First-principles data

Formula  Space group  Theory  MLIP formation energy [eV/atom]  Pressure predicted by a machine-learning interatomic potential for the DFT-relaxed cell [GPa]
manganese nickel silicide MnNiSi  Pnma, no. 62  the learned potential PET-OMATPES (at r2SCAN's structures)  -0.574  0.6